Formula, Case, Method, Wiberg bond order from V to the ligand's carbonyl O, Lowest Wiberg bond order from V to water, Highest Wiberg bond order from V to water
[V(C5H7O2)(H2O)4]²⁺ complex in water, "octahedral, triplet, ligand bound by 2 carbonyl O; ligand, in any protonation state: acetylacetonate", ωB97M-V/SMD//B3LYP-D4 with no outer waters, 0.55, 0.32, 0.34